Computed values

rev-vdW-DF2 predicts that CCHCCHCHCC* dissociation into CCHCHCCHC* and C* on Ru(0001) (remark: not checked against measurements) has a ΔE_r (each adsorbed species calculated separately) of -0.71 eV.
optB88-vdW//rev-vdW-DF2 predicts that the reaction SiHN(CH3)2* → SiN(CH3)2* + H* on Mo(110) (remark: not checked against measurements) has a ΔE_r (each adsorbed species calculated separately) of -0.38 eV.